Simulation summary

r2SCAN meta-GGA run on CaP [P-62m] finished: density ρ = 2.45 g/cm^3, energy relative to competing phases = -35 meV/atom, cohesive energy per atom = 4.02 eV atom⁻¹
r2SCAN meta-GGA run on Al3FeSc4 [P4/mmm, No. 123] finished: density ρ = 3.54 g/cm^3, energy relative to competing phases = 35 meV/atom, cohesive energy per atom = 4.31 eV atom⁻¹, electronic DOS g(E_F) = 0.55 per eV per atom
r2SCAN meta-GGA run on NiLi2O3 [C2/m, No. 12] finished: density ρ = 4.24 g/cm^3, energy relative to competing phases = -71 meV/atom, cohesive energy per atom = 4.39 eV atom⁻¹
r2SCAN meta-GGA run on Ga2CaLi3 [C2/m, No. 12] finished: density ρ = 2.87 g/cm^3, energy relative to competing phases = 27 meV/atom, cohesive energy per atom = 2.40 eV atom⁻¹, electronic DOS g(E_F) = 0.33 per eV per atom
r2SCAN+rVV10 run on Mg2Si [Fm-3m] finished: density ρ = 2.01 g/cm^3, energy relative to competing phases = -78 meV/atom, cohesive energy per atom = 3.02 eV atom⁻¹ [experiment: density = 1.99 g/cm³ (300 K)]
r2SCAN+U run on NiSnF4 [C2/c] finished: density ρ = 5.39 g/cm^3, energy relative to competing phases = 27 meV/atom
r2SCAN+U run on YCr2SbO8 [P21] finished: density ρ = 4.50 g/cm^3, energy relative to competing phases = 232 meV/atom
r2SCAN+rVV10 run on Cd3Te2S [Imm2, No. 44] finished: density ρ = 5.56 g/cm^3, energy relative to competing phases = 21 meV/atom, cohesive energy per atom = 2.58 eV atom⁻¹
r2SCAN meta-GGA run on ZrCuSiAs-type ZnLaAsO finished: density ρ = 6.43 g/cm^3, energy relative to competing phases = -130 meV/atom, cohesive energy per atom = 4.86 eV atom⁻¹
r2SCAN meta-GGA run on TiScN2 [C2/m, No. 12] finished: density ρ = 4.86 g/cm^3, energy relative to competing phases = 14 meV/atom, cohesive energy per atom = 6.62 eV atom⁻¹, electronic DOS g(E_F) = 0.27 per eV per atom
r2SCAN meta-GGA run on BeSiP2 [I-42d, No. 122] finished: density ρ = 2.46 g/cm^3, energy relative to competing phases = -153 meV/atom, cohesive energy per atom = 4.26 eV atom⁻¹
r2SCAN meta-GGA run on Zr2Ge [P-62m, No. 189] finished: density ρ = 6.94 g/cm^3, energy relative to competing phases = 28 meV/atom, cohesive energy per atom = 5.87 eV atom⁻¹, electronic DOS g(E_F) = 0.52 per eV per atom
r2SCAN+rVV10 run on B2 YRh [Pm-3m] finished: density ρ = 8.09 g/cm^3, energy relative to competing phases = -86 meV/atom, cohesive energy per atom = 5.95 eV atom⁻¹, electronic DOS g(E_F) = 0.43 per eV per atom
r2SCAN+rVV10 run on NbTl3Se4 [I-43m, No. 217] finished: density ρ = 6.99 g/cm^3, energy relative to competing phases = -43 meV/atom, cohesive energy per atom = 3.76 eV atom⁻¹
r2SCAN+rVV10 run on NbTi7N8 [Fm-3m, No. 225] finished: density ρ = 5.84 g/cm^3, energy relative to competing phases = 26 meV/atom, cohesive energy per atom = 6.89 eV atom⁻¹, electronic DOS g(E_F) = 0.39 per eV per atom
r2SCAN+rVV10 run on stannite Cu2CdSiTe4 [I-42m] finished: density ρ = 5.86 g/cm^3, energy relative to competing phases = 8 meV/atom, cohesive energy per atom = 3.26 eV atom⁻¹ [experiment: density = 5.86 g/cm³ (stannite, 300 K, X-ray)]
r2SCAN meta-GGA run on Ti4CO5 [C2, No. 5] finished: density ρ = 4.47 g/cm^3, energy relative to competing phases = 140 meV/atom, cohesive energy per atom = 6.72 eV atom⁻¹, electronic DOS g(E_F) = 0.38 per eV per atom
DFT (PBEsol) run on Ta2AuAl3 [P63/mmc] finished: density ρ = 11.34 g/cm^3, energy relative to competing phases = -33 meV/atom, electronic DOS g(E_F) = 0.25 per eV per atom
r2SCAN meta-GGA run on quadruple perovskite Fe4Cu3LaO12 finished: density ρ = 6.25 g/cm^3, energy relative to competing phases = -4 meV/atom, cohesive energy per atom = 5.00 eV atom⁻¹, electronic DOS g(E_F) = 0.16 per eV per atom
r2SCAN meta-GGA run on BeHg4S5 [I-4, No. 82] finished: density ρ = 7.00 g/cm^3, energy relative to competing phases = 47 meV/atom, cohesive energy per atom = 2.43 eV atom⁻¹
r2SCAN meta-GGA run on Li3SbO4 [P2/c, No. 13] finished: density ρ = 4.55 g/cm^3, energy relative to competing phases = -42 meV/atom, cohesive energy per atom = 4.35 eV atom⁻¹
r2SCAN meta-GGA run on CaLuMn4Si4 [P4/mmm] finished: density ρ = 5.43 g/cm^3, energy relative to competing phases = 21 meV/atom, cohesive energy per atom = 4.33 eV atom⁻¹, electronic DOS g(E_F) = 0.55 per eV per atom
r2SCAN meta-GGA run on Al2CaP2 [P63/mmc, No. 194] finished: density ρ = 2.43 g/cm^3, energy relative to competing phases = 25 meV/atom, cohesive energy per atom = 4.10 eV atom⁻¹
r2SCAN+rVV10 run on ZrHfO4 [P21/c, No. 14] finished: density ρ = 7.31 g/cm^3, energy relative to competing phases = 65 meV/atom, cohesive energy per atom = 7.78 eV atom⁻¹
r2SCAN+U run on Mn3Al2Si3O12 [Ia-3d] finished: density ρ = 4.19 g/cm^3, energy relative to competing phases = -19 meV/atom [experiment: density = 4.19 g/cm³ (spessartite, 298 K)]
r2SCAN meta-GGA run on Au4LiNa2 [R-3m, No. 166] finished: density ρ = 9.91 g/cm^3, energy relative to competing phases = 88 meV/atom, cohesive energy per atom = 2.83 eV atom⁻¹, electronic DOS g(E_F) = 0.13 per eV per atom
r2SCAN meta-GGA run on HfPd2Cd [Fm-3m] finished: density ρ = 12.13 g/cm^3, energy relative to competing phases = 26 meV/atom, cohesive energy per atom = 4.55 eV atom⁻¹, electronic DOS g(E_F) = 0.52 per eV per atom
r2SCAN+U run on SnCr2TeO8 [Cmmm, No. 65] finished: density ρ = 6.09 g/cm^3, energy relative to competing phases = 44 meV/atom
r2SCAN meta-GGA run on InScS3 [Cmc21, No. 36] finished: density ρ = 3.53 g/cm^3, energy relative to competing phases = 45 meV/atom, cohesive energy per atom = 4.48 eV atom⁻¹
r2SCAN+rVV10 run on Mg3ZnTe4 [I-42m] finished: density ρ = 4.20 g/cm^3, energy relative to competing phases = 13 meV/atom, cohesive energy per atom = 3.04 eV atom⁻¹
r2SCAN meta-GGA run on oP10-FeB4 finished: density ρ = 4.63 g/cm^3, energy relative to competing phases = 14 meV/atom, cohesive energy per atom = 5.98 eV atom⁻¹, electronic DOS g(E_F) = 0.29 per eV per atom
HSEsol run on SnAg3Te3 [R-3, No. 148] finished: density ρ = 7.42 g/cm^3, energy relative to competing phases = 35 meV/atom